Simulation summary

With DFT (r2SCAN), we obtain for HfPtGa (space group F-43m) a net magnetic moment μ of 0.24 Bohr magnetons per atom.
With DFT-PBE, we obtain for CdSnAs2 (space group Pna21) a net magnetic moment μ of 0.00 Bohr magnetons per atom.
Calculations on TlMnO(OH)₃ (space group P1) with r2SCAN+U+rVV10 (remark: the magnetic order is undecided) yield a net magnetic moment μ of 0.33 Bohr magnetons per atom.
Calculations on LaMnCuGe₂ (space group P4/nmm) with DFT (r2SCAN) yield a net magnetic moment μ of 0.00 Bohr magnetons per atom.
Calculations on Eu₃Be₃Si₂As (space group P-6m2) with r2SCAN+rVV10 yield a net magnetic moment μ of 2.44 Bohr magnetons per atom.
Calculations on Cu2HgTe2 (space group P21/c) with DFT (r2SCAN) yield a net magnetic moment μ of 0.00 Bohr magnetons per atom.
Calculations on GdOs₃BeB (space group P6₃/mmc) with DFT (r2SCAN) yield a net magnetic moment μ of 1.09 Bohr magnetons per atom.
With r2SCAN+rVV10, we obtain for TiRuF₆ (space group R-3) a net magnetic moment μ of 0.00 Bohr magnetons per atom.
With DFT (r2SCAN), we obtain for K₂Mo₄O₁₁ (space group R-3c) a net magnetic moment μ of 0.00 Bohr magnetons per atom.
Calculations on ScF3 (space group Fd-3m) with DFT-PBE yield a net magnetic moment μ of 0.00 Bohr magnetons per atom.
With DFT (r2SCAN), we obtain for TlMnFeS3 (space group C2221) a net magnetic moment μ of 0.00 Bohr magnetons per atom.
With r2SCAN+rVV10, we obtain for YNBr (space group C2/m) a net magnetic moment μ of 0.00 Bohr magnetons per atom.
Calculations on KH₃PO₄Cl (space group P6₃mc) with r2SCAN+rVV10 yield a net magnetic moment μ of 0.00 Bohr magnetons per atom.
With r2SCAN+U, we obtain for Na₄FeOF₄ (space group P-1) a net magnetic moment μ of 0.00 Bohr magnetons per atom.
Calculations on Li₃CuInSn₂ (space group R3m) with DFT (r2SCAN) yield a net magnetic moment μ of 0.00 Bohr magnetons per atom.
With DFT (r2SCAN), we obtain for Mn(CN)₂ (space group P4₂nm) a net magnetic moment μ of 0.00 Bohr magnetons per atom.